Computed values

Ag2Ca (Imma); DFT-PBEsol (remark: not checked against measurements); electron-phonon coupling constant λ: 0.178; transport electron-phonon coupling constant λ_tr (along a): 0.159; transport electron-phonon coupling constant λ_tr (along b): 0.191; transport electron-phonon coupling constant λ_tr (along c): 0.164; logarithmic average phonon energy ω_log: 8.93 meV
Au2Ca (Imma); RPBE (remark: not checked against measurements); electron-phonon coupling constant λ: 0.387; transport electron-phonon coupling constant λ_tr (along a): 0.356; transport electron-phonon coupling constant λ_tr (along b): 0.409; transport electron-phonon coupling constant λ_tr (along c): 0.368; logarithmic average phonon energy ω_log: 5.50 meV